formula & symmetry & lab value & method & result \\
\hline
AgAuF8 & C2 & - & DFT (PBE) & D_calc 4.63 g/cc; energy relative to competing phases 24 meV atom⁻¹; atomisation energy per atom 2.37 eV per atom \\
rhombohedral CaNi12B6 & R-3m & - & DFT (PBE) & D_calc 6.92 g/cc; energy relative to competing phases -52 meV atom⁻¹; atomisation energy per atom 5.44 eV per atom; DOS at EF 0.49 per eV per atom \\
cubic LaGdAu2 & Fm-3m & - & r2SCAN meta-GGA & D_calc 11.31 g/cc; energy relative to competing phases 73 meV atom⁻¹; atomisation energy per atom 4.52 eV per atom; DOS at EF 0.65 per eV per atom \\
tetragonal Fe2RhPd & I4/mmm & - & r2SCAN meta-GGA & D_calc 9.78 g/cc; energy relative to competing phases 59 meV atom⁻¹; atomisation energy per atom 4.85 eV per atom; DOS at EF 0.77 per eV per atom \\
monoclinic ScMgAlH8 & P2 & - & r2SCAN meta-GGA & D_calc 1.70 g/cc; energy relative to competing phases 120 meV atom⁻¹; atomisation energy per atom 2.74 eV per atom \\
TcMnRh2 & Pmma & - & DFT (PBEsol) & D_calc 11.31 g/cc; DOS at EF 0.72 per eV per atom \\
alpha-ZrNI & Pmmn & density = 5.31 g/cm³ (FeOCl type, X-ray density, X-ray powder diffraction) & vdW-DF-cx & D_calc 5.36 g/cc; energy relative to competing phases 16 meV atom⁻¹ \\
cubic VIr3 & Pm-3m & - & r2SCAN meta-GGA & D_calc 18.85 g/cc; energy relative to competing phases 19 meV atom⁻¹; atomisation energy per atom 7.05 eV per atom; DOS at EF 0.44 per eV per atom \\
monoclinic ordered Mg0.25Zn0.75Te0.25S0.75 & Cm & - & r²SCAN+rVV10 & D_calc 4.16 g/cc; energy relative to competing phases 73 meV atom⁻¹; atomisation energy per atom 3.30 eV per atom \\
rhombohedral Ce3Y4O12 & R3 & - & r2SCAN meta-GGA & D_calc 5.87 g/cc; energy relative to competing phases 24 meV atom⁻¹; atomisation energy per atom 7.06 eV per atom \\
cubic NaMn3Nb4O12 & Im-3 & - & r2SCAN meta-GGA & D_calc 5.43 g/cc; atomisation energy per atom 6.01 eV per atom; DOS at EF 0.29 per eV per atom \\
PbMo6S8 & R-3 & density = 6.18 g/cm³ (Chevrel) & r2SCAN meta-GGA & D_calc 5.97 g/cc; energy relative to competing phases -14 meV atom⁻¹; atomisation energy per atom 4.79 eV per atom; DOS at EF 0.45 per eV per atom \\
monoclinic CsCaZnCl5 & C2/c & - & r²SCAN+rVV10 & D_calc 2.81 g/cc; energy relative to competing phases 33 meV atom⁻¹; atomisation energy per atom 3.59 eV per atom \\
KCoFeO4 & P1 & - & r²SCAN+U & D_calc 3.61 g/cc \\
InHfSe3 & P-3m1 & - & r²SCAN+rVV10 & D_calc 6.58 g/cc; energy relative to competing phases 24 meV atom⁻¹; atomisation energy per atom 4.65 eV per atom \\
hexagonal NbFeBe4 & P-6m2 & - & r2SCAN meta-GGA & D_calc 4.97 g/cc; energy relative to competing phases 138 meV atom⁻¹; atomisation energy per atom 4.48 eV per atom; DOS at EF 0.35 per eV per atom \\
cubic Li3FeP2 & Pn-3m & - & DFT (PBE) & D_calc 2.60 g/cc; energy relative to competing phases 231 meV atom⁻¹; atomisation energy per atom 3.24 eV per atom \\
trigonal BaPb2NiO6 & P-31m & - & DFT (PBE) & D_calc 6.64 g/cc; energy relative to competing phases 65 meV atom⁻¹; atomisation energy per atom 4.38 eV per atom \\
CrO2Cl2 & P21 & - & DFT (PBE) & D_calc 1.72 g/cc; energy relative to competing phases -63 meV atom⁻¹; atomisation energy per atom 3.93 eV per atom \\
cubic BaVO3 & Pm-3m & - & r2SCAN meta-GGA & D_calc 6.44 g/cc; energy relative to competing phases 78 meV atom⁻¹; atomisation energy per atom 6.00 eV per atom; DOS at EF 0.30 per eV per atom \\
orthorhombic Tl2MnO4 & Fddd & - & r²SCAN+rVV10 & D_calc 7.24 g/cc; atomisation energy per atom 4.05 eV per atom; DOS at EF 0.228 per eV per atom \\
CaFeO2 & P-421m & - & r²SCAN+U+rVV10 & D_calc 4.21 g/cc; energy relative to competing phases 31 meV atom⁻¹ \\
tetragonal LuRhIn5 & P4/mmm & - & r2SCAN meta-GGA & D_calc 9.05 g/cc; energy relative to competing phases -15 meV atom⁻¹; atomisation energy per atom 3.58 eV per atom; DOS at EF 0.31 per eV per atom \\
tetragonal Ta4VC5 & I4/mmm & - & r2SCAN meta-GGA & D_calc 12.82 g/cc; energy relative to competing phases 30 meV atom⁻¹; atomisation energy per atom 8.10 eV per atom; DOS at EF 0.38 per eV per atom \\
orthorhombic TlTe2 & Immm & - & r²SCAN+rVV10 & D_calc 7.52 g/cc; energy relative to competing phases 34 meV atom⁻¹; atomisation energy per atom 2.61 eV per atom; DOS at EF 0.23 per eV per atom \\
cubic MoMn & Pm-3m & - & r2SCAN meta-GGA & D_calc 8.82 g/cc; energy relative to competing phases 226 meV atom⁻¹; atomisation energy per atom 4.20 eV per atom; DOS at EF 1.09 per eV per atom \\
hexagonal Lu2ScIr2Ga3 & P-6m2 & - & DFT (PBE) & D_calc 10.70 g/cc; atomisation energy per atom 5.12 eV per atom; DOS at EF 0.31 per eV per atom \\
Zr5Ge3B & P63/mcm & - & r2SCAN meta-GGA & D_calc 7.01 g/cc; energy relative to competing phases 20 meV atom⁻¹; atomisation energy per atom 6.05 eV per atom; DOS at EF 0.54 per eV per atom \\
orthorhombic Zn2FeO3 & Cmc21 & - & r²SCAN+U & D_calc 5.37 g/cc; energy relative to competing phases 35 meV atom⁻¹ \\
trigonal Tl2PbF6 & P-3m1 & - & r²SCAN+rVV10 & D_calc 8.05 g/cc; atomisation energy per atom 3.59 eV per atom \\
orthorhombic Ta8V2W2O7 & Cmmm & - & DFT (PBE) & D_calc 13.46 g/cc; energy relative to competing phases 34 meV atom⁻¹; atomisation energy per atom 7.49 eV per atom; DOS at EF 0.33 per eV per atom \\
orthorhombic Cs2PaF7 & Cmme & - & r²SCAN+rVV10 & D_calc 4.63 g/cc; energy relative to competing phases 64 meV atom⁻¹; atomisation energy per atom 5.21 eV per atom \\